Calculated properties

The (100) surface of TiNbB2 [Pmn21] (9.3 Å film) was studied in GGA-PBEsol (remark: doubtful: it includes the strain energy of another functional's geometry), where its surface energy equals 3.56 J/m^2. KIF4 (potassium tetrafluoroiodate(III)) [Fmmm, no. 69] was studied in r²SCAN (remark: doubtful), where its lattice constant c equals 11.35 angstrom. Cl substituting for S (site 3 of 3) in a sheet of Hf3TaS3Se5 (11.1% Cl) was studied in DFT-LDA (remark: doubtful: the cells may differ in a second way, such as a distortion that only some of them made, so their differences needn't come from the stated change), where its geometric thickness (center to center of the outermost atoms) equals 3.398 angstrom. A (11-20) slab of Zn2SSe [P3m1, no. 156] (d_slab = 5.9 Å) was studied in HSE06@PBE, where its calculated minimum direct energy gap equals 3.453 eV.